crystal  symmetry  case  functional  remark  result
alpha-yttrium pyrosilicate  #2  -1% uniaxial strain along [001]  DFT-r2SCAN  without LO-TO splitting  highest phonon wavenumber at q = 0 (without LO–TO splitting) 1045 1/cm
monoclinic AgMnI₄  #5  -  MACE-MPA-0 (machine-learned potential)  not the ground state  modulus of rigidity (Hill average) 3.06 GPa; VRH Young's modulus 7.92 GPa; Γ-point frequency of the computational cell's topmost phonon branch 203.3 1/cm; VRH Poisson's ratio 0.295; longitudinal wave velocity of the polycrystalline aggregate 1.538 km/s; transverse sound velocity vt of the polycrystalline aggregate 0.829 km/s
monoclinic C₅H₅FAtN  #11  -  HSE06+D3  -  density ρ 2.718 g cm⁻³; average nearest-neighbor distance ⟨dNN⟩ 1.217 angstrom; a 6.873 angstrom; unit-cell edge length b 6.393 angstrom; c 8.839 angstrom; angle between the a and c axes of the conventional cell 104.3 deg
tetragonal Ni₇GaAs₂  #139  -  SCAN  -  formation enthalpy -0.29 eV atom⁻¹
MgAg2F8  I422  -  DFT-HSE06  -  density ρ 4.496 g cm⁻³; average nearest-neighbor distance ⟨dNN⟩ 1.941 angstrom; a 5.401 angstrom; c 9.926 angstrom; average nearest-neighbor distance at the 4-coordinate Ag site 1.917 angstrom
trigonal Mg₂Hg₃ZnS₆  #156  -  PET-OMat-S (machine-learned potential)  -  modulus of rigidity (Hill average) 18.53 GPa; VRH Young's modulus 49.82 GPa; C11 77.25 GPa; C12 42.82 GPa; C13 37.31 GPa; C33 91.76 GPa
tetragonal CrCo₂Ge  #123  +1.6% biaxial strain in the (110) plane, other dimensions held  OFR2  -  density of states within about 0.2 eV of the Fermi energy 0.452 states/eV per atom; mean Fermi speed 2.626 10⁵ m/s; spin polarization P close to the Fermi level 93.59 %; max. atomic spin moment ms 2.226 μB
C6Cl6  P21/c  +0.5% biaxial strain in the (100) plane  HSE06+D3  -  maximum first-shell bond length around carbon 1.397 angstrom; lattice strain perpendicular to the (100) planes -0.516 %
tetragonal HfZrSi₂O₈  #111  -  WC  -  volume 10.0 Å³ per atom
ZrNb2SiC4  R3m  -  DFT-HSE06  doubtful: it includes the strain energy of another functional's geometry  formation enthalpy -0.36 eV atom⁻¹
orthorhombic CuAg  #51  -  DFT-HSE06  -  density of states within about 0.2 eV of the Fermi energy 0.263 states/eV per atom
Si3GeS8  I-42m  -  HSE06+D3(BJ)  -  computed minimum direct band gap 2.637 eV
triclinic C₁₀H₆Se₂  #2  -  r²SCAN+D3(BJ)  -  reciprocal of the direction-averaged inverse hole effective mass 2.149 m0
YScSb  I4/mmm  -  optB86b-vdW+U  -  density of states within about 0.2 eV of the Fermi energy 1.386 states/eV per atom
CdHg3Mg4S2Se6  Cm  -  DFT-HSE06  -  volume 26.9 Å³ per atom
orthorhombic Mn₃B  #62  -  DFT-PBEsol  -  net magnetic moment μ 0.38 Bohr magnetons per atom